Crystal; Symmetry; Functional; Result
ScHfNiRh; F-43m; r2SCAN meta-GGA; "mean Bader basin volume (Sc) 10.2 Å³; mean Bader basin volume (Hf) 14.2 Å³; mean Bader basin volume (Ni) 17.9 Å³; mean Bader basin volume (Rh) 23.4 Å³"
indium(II) sulfide; P6_3/mmc; r2SCAN+rVV10; "mean Bader basin volume (In) 22.7 Å³; mean Bader basin volume (S) 30.1 Å³"
Sr2ScAlO5; Cmc2_1; r2SCAN meta-GGA; "mean Bader basin volume (Sr) 16.0 Å³; mean Bader basin volume (Sc) 8.6 Å³; mean Bader basin volume (Al) 3.7 Å³; mean Bader basin volume (O) 15.4 Å³"
Cs2LiCo(CN)6; Fm-3m; r2SCAN meta-GGA; "mean Bader basin volume (Cs) 40.3 Å³; mean Bader basin volume (Li) 3.2 Å³; mean Bader basin volume (Co) 7.6 Å³; mean Bader basin volume (C) 10.2 Å³; mean Bader basin volume (N) 21.9 Å³"
AlH2Cl3; Cmcm; r2SCAN+rVV10; "mean Bader basin volume (Al) 4.5 Å³; mean Bader basin volume (H) 8.8 Å³; mean Bader basin volume (Cl) 31.7 Å³"
NaMgMnCl6; C2/c; r2SCAN+U; "mean Bader basin volume (Na) 9.8 Å³; mean Bader basin volume (Mg) 5.5 Å³; mean Bader basin volume (Mn) 9.6 Å³; mean Bader basin volume (Cl) 31.2 Å³"
Ca4BiPO; I4mm; r2SCAN meta-GGA; "mean Bader basin volume (Ca) 14.4 Å³; mean Bader basin volume (Bi) 54.5 Å³; mean Bader basin volume (P) 42.4 Å³; mean Bader basin volume (O) 16.0 Å³"
Cu2Fe2Ge4O13; P2_1/m; r2SCAN+U; "mean Bader basin volume (Cu) 11.1 Å³; mean Bader basin volume (Fe) 8.1 Å³; mean Bader basin volume (Ge) 7.5 Å³; mean Bader basin volume (O) 14.1 Å³"